Computed values

DFT (r2SCAN) run on K2SmMoO4(PO4) in Ibca finished: vibrational Helmholtz free energy at 50 K = 71 meV/atom, vibrational Helmholtz free energy at 100 K = 68 meV/atom, vibrational Helmholtz free energy at 200 K = 54 meV/atom, vibrational Helmholtz free energy at 298 K = 34 meV/atom, vibrational Helmholtz free energy at 600 K = -65 meV/atom, vibrational Helmholtz free energy at 1000 K = -251 meV/atom
r2SCAN+rVV10 run on vacancy-ordered double perovskite Cs₂ZrCl₆ finished: vibrational Helmholtz free energy at 50 K = 24 meV/atom, vibrational Helmholtz free energy at 100 K = 18 meV/atom, vibrational Helmholtz free energy at 200 K = -9 meV/atom, vibrational Helmholtz free energy at 298 K = -47 meV/atom, vibrational Helmholtz free energy at 600 K = -206 meV/atom, vibrational Helmholtz free energy at 1000 K = -476 meV/atom
r2SCAN+rVV10 run on orthorhombic YbBr₂ in No. 60 finished: vibrational Helmholtz free energy at 50 K = 15 meV/atom, vibrational Helmholtz free energy at 100 K = 6 meV/atom, vibrational Helmholtz free energy at 200 K = -27 meV/atom, vibrational Helmholtz free energy at 298 K = -73 meV/atom, vibrational Helmholtz free energy at 600 K = -256 meV/atom, vibrational Helmholtz free energy at 1000 K = -559 meV/atom
DFT (r2SCAN) run on tetragonal LuCoGa₅ in No. 123 finished: vibrational Helmholtz free energy at 50 K = 28 meV/atom, vibrational Helmholtz free energy at 100 K = 24 meV/atom, vibrational Helmholtz free energy at 200 K = 4 meV/atom, vibrational Helmholtz free energy at 298 K = -27 meV/atom, vibrational Helmholtz free energy at 600 K = -165 meV/atom, vibrational Helmholtz free energy at 1000 K = -409 meV/atom
DFT (r2SCAN) run on SrCu(TeO3)2 in C2/c finished: vibrational Helmholtz free energy at 50 K = 58 meV/atom, vibrational Helmholtz free energy at 100 K = 55 meV/atom, vibrational Helmholtz free energy at 200 K = 41 meV/atom, vibrational Helmholtz free energy at 298 K = 19 meV/atom, vibrational Helmholtz free energy at 600 K = -87 meV/atom, vibrational Helmholtz free energy at 1000 K = -283 meV/atom
DFT (r2SCAN) run on cubic V₂Co₂₁B₆ in No. 225 finished: vibrational Helmholtz free energy at 50 K = 54 meV/atom, vibrational Helmholtz free energy at 100 K = 53 meV/atom, vibrational Helmholtz free energy at 200 K = 43 meV/atom, vibrational Helmholtz free energy at 298 K = 24 meV/atom, vibrational Helmholtz free energy at 600 K = -71 meV/atom, vibrational Helmholtz free energy at 1000 K = -254 meV/atom
r2SCAN+U run on tetragonal NiSb₂O₆ in No. 136 finished: vibrational Helmholtz free energy at 50 K = 75 meV/atom, vibrational Helmholtz free energy at 100 K = 74 meV/atom, vibrational Helmholtz free energy at 200 K = 67 meV/atom, vibrational Helmholtz free energy at 298 K = 54 meV/atom, vibrational Helmholtz free energy at 600 K = -22 meV/atom, vibrational Helmholtz free energy at 1000 K = -177 meV/atom
DFT (r2SCAN) run on CaHfS3 in Pnma finished: vibrational Helmholtz free energy at 50 K = 36 meV/atom, vibrational Helmholtz free energy at 100 K = 32 meV/atom, vibrational Helmholtz free energy at 200 K = 15 meV/atom, vibrational Helmholtz free energy at 298 K = -12 meV/atom, vibrational Helmholtz free energy at 600 K = -138 meV/atom, vibrational Helmholtz free energy at 1000 K = -364 meV/atom